compound & case & theory & remark & 0 K thermochemical threshold energy [eV] \\
\hline
the gas-phase ion-pair formation e⁻ + IrO2I → IrO2⁻ + I⁺ + e⁻ & - & PBE0-D3(BJ)//ωB97X-D3(BJ) & not checked against measurements; includes a large, rough spin-orbit shift & 9.53 \\
the gas-phase dissociative ionization e⁻ + MgCp(NHMe) → MgCp + NHMe⁺ (rearranged) + 2 e⁻ & - & B2GP-PLYP-D3(BJ)//ωB97X-D3(BJ) & not checked against measurements & 9.09 \\
gas-phase dissociative electron attachment e⁻ + InMe2(iPr) → InMe(iPr) + CH3⁻ & - & PBE0-D3(BJ)//ωB97X-D3(BJ) & not checked against measurements & 2.62 \\
gas-phase ion-pair formation e⁻ + BCl3(py) → BCl2(py)⁺ + Cl⁻ + e⁻ & py: pyridine & r2SCAN-D4//ωB97X-D3(BJ) & not checked against measurements & 6.16 \\
gas-phase dissociative ionization e⁻ + Zn(NMe2) → Zn + NMe2⁺ + 2 e⁻ & - & ωB97M-V//ωB97X-D3(BJ) & not checked against measurements; a ground state's spin is unsure; the ion is taken intact, though it has a lower isomer & 9.15 \\
gas-phase ion-pair formation e⁻ + AlMe(SH) → AlMe⁺ + SH⁻ + e⁻ & - & r2SCAN-D4//ωB97X-D3(BJ) & not checked against measurements & 8.20 \\
the gas-phase ion-pair formation e⁻ + TiClBr2 → TiClBr⁺ + Br⁻ + e⁻ & - & ωB97M-V//ωB97X-D3(BJ) & not checked against measurements & 8.48 \\
gas-phase electron-impact dissociative ionization e + Mo(CO)(N₂) → Mo(CO)⁺ + N₂ + 2e & - & CCSD(T)//ωB97X-D3(BJ) & not checked against measurements; a ground state's spin is unsure & 6.99 \\
the gas-phase dissociative electron attachment e⁻ + SiCl(OH)3 → SiCl(OH)2⁻ + OH & - & CCSD(T)//ωB97X-D3(BJ) & not checked against measurements & 3.77 \\
gas-phase dissociative ionization e⁻ + GaEtCl2 → GaEtCl + Cl⁺ + 2 e⁻ & - & B2GP-PLYP-D3(BJ)//ωB97X-D3(BJ) & not checked against measurements & 17.23 \\
gas-phase dissociative electron attachment e⁻ + MeCHO → CH2CHO + H⁻ & parent molecule: acetaldehyde & PBE0-D3(BJ)//ωB97X-D3(BJ) & not checked against measurements & 3.30 \\
the gas-phase dissociative electron attachment e⁻ + Ir(CO)4 → Ir(CO)3⁻ + CO & - & ωB97M-V//ωB97X-D3(BJ) & not checked against measurements & -1.11 \\
gas-phase dissociative electron attachment e⁻ + IrCp(CO)2 → Ir(CO)2 + Cp⁻ & - & r2SCAN-D4//ωB97X-D3(BJ) & not checked against measurements & 2.39 \\
gas-phase dissociative electron attachment e⁻ + Sb(SiMe3)3 → Sb(SiMe3)2 + SiMe3⁻ & - & ωB97M-V//ωB97X-D3(BJ) & not checked against measurements & 1.89 \\
gas-phase dissociative electron attachment e⁻ + PhEt → Ph⁻ + C2H5 & parent molecule: ethylbenzene & B2GP-PLYP-D3(BJ)//ωB97X-D3(BJ) & not checked against measurements & 3.24 \\
the gas-phase dissociative ionization e⁻ + MoOF4 → MoF4⁺ + O + 2 e⁻ & - & B2GP-PLYP-D3(BJ)//ωB97X-D3(BJ) & not checked against measurements & 15.59 \\